First-principles data

With DFT-PBEsol, we obtain for Mg6Zn2Te7Se (Imm2, #44) an electron effective mass m* of 0.27 m_e.
With DFT-PBE, we obtain for wurtzite CdS (P63mc, #186) (at 1 GPa) a lowest zone-center optical phonon frequency (negative if imaginary) of 41.43 cm⁻¹.